Computed values

With HSE06 hybrid DFT, we obtain for ordered Sr₀.₇₅Ca₀.₂₅ZrO₃ (Pm) (remark: doubtful: it includes the strain energy of another functional's geometry) an energy of mixing from SrZrO3 and CaZrO3 in the Pnma structure of 6.562 meV/atom.